DFT results

1. SiO<sub>2</sub>(101) (α-cristobalite, single SiOH: 4.9 nm⁻²), O atom (in C2H8AlHfO3; bonded to Al and Hf; accepting an H bond from O) of the adsorbed product of the step Hf-O-H* + AlMe3 → Hf-O-AlMe2* + CH4 (earlier: HfCl4 binds at O-H and loses Cl as HCl, then H2O replaces the grafted group's Cl with OH, releasing HCl (three times)), adsorbate coverage of 0.61 per nm²: PBEsol ΔSCF on r2SCAN+rVV10 geometries (remark: its lab check passed, but had no case like this; the product may have lower forms) O 1s core-electron binding energy (CEBE) from the adsorbate-free substrate's vacuum level on a scale anchored to one measured line 536.15 eV, XPS chemical shift of O 1s from the substrate component -1.80 eV